Simulation summary

According to r2SCAN, HgZn3S3Te (R3m) (+1.6% biaxial strain in the (0001) plane, other dimensions held) has a mean distance to the closest neighbouring atom of 2.429 Å, a shortest Zn–neighbor distance in the first coordination shell of 2.345 Å and a longest Zn–X distance (X = first-shell neighbor) of 2.660 Å.